Computed values

Hf$_{2}$ZrBC$_{2}$ [P3m1], uniaxial strain ε = +1% along [0001] by PBE → D(E) averaged from about 0.2 eV below to about 0.2 eV above E$_{F}$ 0.237 states/eV per atom, energy relative to the unstrained structure 1.187 meV per atom, tension-positive uniaxial stress 2.796 GPa
TaV2CN2 [Amm2], -2.4% biaxial strain in the (001) plane by LDA → D(E) averaged from about 0.2 eV below to about 0.2 eV above E$_{F}$ 0.570 states/eV per atom
RhCo [P$\bar{6}$m2], +3% biaxial (0001) strain at constant perpendicular cell length by PBE → D(E) averaged from about 0.2 eV below to about 0.2 eV above E$_{F}$ 1.132 states/eV per atom, average Fermi velocity 3.453 10⁵ m/s, spin polarisation near the Fermi level -17.27 %, highest spin magnetic moment among all atomic sites 1.980 μB
V$_{2}$O$_{5}$ [I4/mmm], constrained to the Ta$_{2}$O$_{5}$ lattice by PBE → D(E) averaged from about 0.2 eV below to about 0.2 eV above E$_{F}$ 0.407 states/eV per atom
Sr$_{2}$TiIrO$_{6}$ [I4/m] by revPBE → D(E) averaged from about 0.2 eV below to about 0.2 eV above E$_{F}$ 0.465 states/eV per atom
TiCuAl$_{2}$ [P4/mmm] by PBEsol → D(E) averaged from about 0.2 eV below to about 0.2 eV above E$_{F}$ 0.452 states/eV per atom, average Fermi velocity 4.599 10⁵ m/s, G$_{Hill}$ 80.73 GPa, E$_{Hill}$ 199.3 GPa, stiffness matrix element C11 212.7 GPa, stiffness matrix element C12 78.88 GPa
Na [Im-3m] by PBE → D(E) averaged from about 0.2 eV below to about 0.2 eV above E$_{F}$ 0.464 states/eV per atom, average Fermi velocity 10.64 10⁵ m/s, G$_{Hill}$ 2.69 GPa, E$_{Hill}$ 7.23 GPa, stiffness matrix element C11 8.50 GPa, stiffness matrix element C12 7.14 GPa; vs measured: shear modulus 2.53 GPa (bcc, 298 K), Young's modulus 6.8 GPa (bcc, 298 K), C11 7.3 GPa (300 K), C12 6.2 GPa (single crystal, 298 K, adiabatic)
Co$_{3}$Sn$_{2}$ [R$\bar{3}$m], +4.5% biaxial (0001) strain at constant perpendicular cell length by r²SCAN → D(E) averaged from about 0.2 eV below to about 0.2 eV above E$_{F}$ 0.611 states/eV per atom, spin polarisation near the Fermi level -42.15 %, highest spin magnetic moment among all atomic sites 1.564 μB
LiNiSi$_{2}$ [Cmcm] by SCAN → D(E) averaged from about 0.2 eV below to about 0.2 eV above E$_{F}$ 0.372 states/eV per atom
Fe$_{4}$Pt [R$\bar{3}$m] by PBE → D(E) averaged from about 0.2 eV below to about 0.2 eV above E$_{F}$ 0.745 states/eV per atom, spin polarisation near the Fermi level -55.24 %, highest spin magnetic moment among all atomic sites 2.734 μB
ordered Hf$_{0.5}$Zr$_{0.25}$Ti$_{0.25}$N [Cm], biaxially strained by -1.5% in the (001) plane by PBE → D(E) averaged from about 0.2 eV below to about 0.2 eV above E$_{F}$ 0.337 states/eV per atom
Ge$_{2}$Ga$_{2}$Te$_{5}$ [P$\bar{3}$m1] by LDA → D(E) averaged from about 0.2 eV below to about 0.2 eV above E$_{F}$ 0.434 states/eV per atom